NiRh5 (P4/mmm) by AM05 -> formation energy 0.02 eV/atom
MgZnSb2O7 (C2) by r²SCAN+D3(BJ)-ATM -> formation energy -1.72 eV/atom
InRhTi4 (P4/mmm) by DFT (PBEsol) -> formation energy -0.39 eV/atom
AgGaSn (Fmmm) by PET-OMat-S (machine-learned potential) -> formation energy 0.03 eV/atom
Y4Si3GeO14 (Pm) by DFT (r2SCAN) -> formation energy -3.33 eV/atom
HgCd2SeTe2 (Cm) by PET-OMat-S (machine-learned potential) -> formation energy -0.39 eV/atom
SnHf2SSe5 (P3m1) by r²SCAN+rVV10 -> formation energy -1.23 eV/atom
Ir2CuRu (Fm-3m) by DFT (PBEsol) -> formation energy 0.44 eV/atom
LaYTl2Te4 (P2/m) by DFT (PBEsol) -> formation energy -1.05 eV/atom
Al2ZrSi (I4/mmm) by DFT (r2SCAN) -> formation energy -0.48 eV/atom
NaLiSO4 (I-4) by TM -> formation energy -1.90 eV/atom
Ni2BaSi (R-3m) by hybrid DFT (HSE06) -> formation energy -0.43 eV/atom
MoW2Ta (F-43m) by vdW-DF -> formation energy -0.11 eV/atom
MoNbGe4 (C2/m) by DFT (PBEsol) -> formation energy -0.31 eV/atom
CdAu2GeSeSTe2 (Cm) by DFT (PBEsol) -> formation energy -0.11 eV/atom
In3PAsBi (Imm2) by optB88-vdW -> formation energy -0.10 eV/atom
SnZnAuCuSe4 (I-4) by DFT (PBEsol) -> formation energy -0.28 eV/atom
Mn2BaP2 (P-3m1) by PET-OMat-S (machine-learned potential) -> formation energy -0.60 eV/atom
MoWB (Cmcm) by DFT (PBEsol) -> formation energy -0.34 eV/atom
Hf3N (R-3c) by DFT (PBEsol) -> formation energy -1.01 eV/atom
BeCa3O4 (I-42m) by MACE-MPA-0 (machine-learned potential) (remark: doubtful: it relaxed to a cell whose proportions differ from the given one's by over 8%) -> formation energy -2.74 eV/atom
RuV5 (Cmmm) by SevenNet-0 (machine-learned potential) (remark: doubtful: it relaxed to a cell whose proportions differ from the given one's by over 8%) -> formation energy -0.19 eV/atom
YLaMg4 (F-43m) by hybrid DFT (HSE06) -> formation energy -0.14 eV/atom
Mo2PtNbS8 (P-6m2) by rVV10 -> formation energy -0.72 eV/atom